Computed values

r2SCAN with HSE06 band edges run on M-type TbTaO4, vacancy on the Ta sublattice, in the growth regime where the defect forms most readily finished: formation energy (E_F = E_g/2) = 3.44 eV
r2SCAN with HSE06 band edges run on chalcopyrite BeSiP2, P-on-Si antisite, in the growth regime where the defect forms most readily finished: formation energy (E_F = E_g/2) = 0.45 eV